Calculated properties

| Compound | Space group | Case | Method | Mean atomic volume [A^3/atom] |
|---|---|---|---|---|
| CsAlSeS | Ama2 | +0.5% uniaxial strain along [001] | GGA-PBEsol | 35.1 |
| Ga2AlP2Bi | Imm2, orthorhombic | - | MACE-MPA-0 (machine-learned potential) | 24.3 |
| LuTaSe4 | P2/c, monoclinic | -2% uniaxial strain along [010] | r2SCAN meta-GGA | 24.3 |
| In3AlP4 | R3m | - | PET-OMat-S (machine-learned potential) | 24.9 |